Within r2SCAN shifted to the HSE06 gap, BiF7Sn (P21/c) is found to have a refractive index at 589 nm normal to the ab plane of 1.60, a refractive index n along [010] at λ = 589 nm of 1.60 and a refractive index at 589 nm for light polarized along a of 1.62.